DFT results

Q: What does SOGGA give for a neutral sulfur vacancy (site 3 of 4) in Cd₂STe [R3m] (pure-element reservoirs, 48-atom supercell) (remark: doubtful: it includes the strain energy of another functional's geometry)?
A: The defect formation energy is 2.73 eV.

Task: estimate the r2SCAN+D3(BJ) result for the (001) CsTeSe₃ surface [P2₁/c] (slab thickness = 19.6 Å).
Answer: specific surface energy 0.26 J/m²

Task: estimate the r2SCAN result for a manganese atom occupying a titanium lattice site in Ti₂In₅ [P4/mbm] (substituted fraction x = 1/8) (remark: doubtful: the cells may be in different spin or electronic states, so their differences needn't come from the stated change).
Answer: near-Fermi-level density of states (DOS, window half-width ≈ 0.4 eV) 0.487 states/eV per atom and net μ_spin per cell 0.224 Bohr magnetons

Q: What does PBEsol give for a neutral chromium vacancy in HfCrPt₆ [P4/mmm] (pure-element reservoirs, 32-atom supercell)?
A: The defect formation energy is 1.25 eV.

Task: estimate the r2SCAN result for the (11-20) surface of CoAl [P3m1] (4.0 Å film).
Answer: specific surface energy 1.74 J/m²

Task: estimate the r2SCAN result for a tellurium atom occupying an antimony lattice site (next to 1 Al and 3 In) in InAl₅P₄Sb₂ [P3m1] (substituted fraction x = 1/6).
Answer: substitution energy 0.01 eV

Task: estimate the HSE06 result for a neutral Li-on-Nb antisite in Li3NbO4 [Pmn21] (32-atom cell, from the pure elements).
Answer: defect formation energy 12.86 eV

Q: What does r2SCAN+SOC give for the (110) surface of Ca3Au4Ge2 [C2/m] (8.2 Å film)?
A: The near-Fermi-level density of states (DOS, window half-width ≈ 0.2 eV) is 0.358 states/eV per atom.

Q: What does PBEsol give for a neutral lanthanum vacancy (next to 3 F) in La₂Se₂HF [P-6m2] (24-atom host supercell) (remark: doubtful: the moment doesn't fit the electron count, so bands are partly filled on this k-mesh)?
A: The net μ_spin per cell is 0.554 Bohr magnetons and the maximum site-projected spin moment is 0.053 Bohr magnetons.

Q: What does PBEsol give for Cu₂ZrTe₃ [C2/m]?
A: The mean atomic volume is 24.0 Å³ per atom.

Task: estimate the HSE06 result for an aluminum atom occupying a magnesium lattice site (9-fold site) in Mg₂AuGa₂ [C2/m] (substituted fraction x = 1/12).
Answer: near-Fermi-level density of states (DOS, window half-width ≈ 0.4 eV) 0.262 states/eV per atom

Q: What does TM give for an antimony atom occupying a germanium lattice site in ZrGe [Pnma] (substituted fraction x = 1/16)?
A: The near-Fermi-level density of states (DOS, window half-width ≈ 0.4 eV) is 0.339 states/eV per atom.